Computed values

Task: estimate the r2SCAN result for W diffusion along the coincidence interface of Rh(111) with Ta-terminated WC-type TaN(0001) (matched at 16:13 surface cells, rotated by 13.9°, TaN strained by 1.5% and 1.5%) (remark: this method missed its lab check; an idealized interface; metastable, as the host can rebuild around the defect).
Answer: energy of substitutional W paired with an Rh-site vacancy, relative to the lowest-energy W state there 1.35 eV